With ωB97M-V//ωB97X-D3(BJ), we obtain for the reaction GeH(SiH₃)(g) + e⁻ → GeH(g) + SiH₃⁻(g) (remark: not checked against measurements) a thermochemical reaction threshold ΔE(0 K) of 0.98 eV. With HSE06 (partly with r²SCAN force constants) + T-matrix and Boltzmann transport, we obtain for substitutional cobalt (Co_Si) in Si (BTE-RTA, T = 300 K, q = +1, n_def = 1e20 cm⁻³, carrier-phonon scattering not included) (remark: the same calculation in r2SCAN missed its lab check on dopants that give free carriers; from a small supercell, whose images affect the defect strongly) a frequency below which phonons contribute 50% of κ_L of 1.6 THz and a phonon mean free path at 50% cumulative thermal conductivity of 1800 nm. With HSE06-D3(BJ)//r²SCAN+rVV10, we obtain for the reaction RuO4 → RuO4* (in which the surface's Si-N bond parts) at a full inhibitor layer of butylamine (bound by BuNH2 → C4H11N*; 1.7 per nm²), less one molecule per cell, on a-Si₃N₄ with 4.3 NH₂/nm² and 4.3 NH/nm² (1.16 nm² surface unit cell) (remark: not checked against measurements; a lower path may exist; from a constrained structure, not a true saddle; its edge-sharing tetrahedra may be unusually reactive; one patch of a glass that a learned potential made; the adsorbed precursor is ionized, so this holds only at about one per cell; the slab has a lower form) an E_TS − E_IS, with the adsorbed state as initial state (IS) of 1.73 eV. With PBEsol + Kubo-Greenwood, we obtain for randomly placed Al atoms on Ta sites in Al3Ta (I4/mmm) (D022 structure, 6.2 per 100 lattice sites, or 25% of the Ta sites, atoms at rest, averaged over directions) (remark: not checked against measurements; the host has few or slow carriers, so it may be off severalfold; spin-orbit coupling, which is left out, would probably raise it) an electrical resistivity in the T → 0 limit of 178 μΩ-cm and a residual electrical resistivity normalized by defect concentration of 28 μΩ cm per % of sites.